Simulation summary

According to r2SCAN with HSE06 band edges, a N-for-O substitution in columbite-type zinc metavanadate (Wyckoff position 8d at (0.08, 0.12, 0.6)) (remark: further charges may be stable) has an emission width at 300 K (electron capture at charge 0) of 0.60 eV.

At the r2SCAN with HSE06 band edges level, a Mg self-interstitial in barium magnesium tetrafluoride in Cmc2_1, orthorhombic (remark: further charges may be stable) shows an emission width at 300 K (hole capture at charge +1) of 0.90 eV.

At the r2SCAN with HSE06 band edges level, a Ta-on-Bi antisite in Ta2Bi4O11 in P-1, triclinic (site multiplicity 2, Wyckoff letter i, coordinates 0.25, 0.87, 0.02) (remark: further charges may be stable) shows an emission width at 300 K (hole capture at charge +1) of 0.58 eV.

According to r2SCAN with HSE06 band edges, Sc vacancy in Sc3GaO6 in R-3 has an emission width at 300 K (electron capture at charge -2) of 0.68 eV.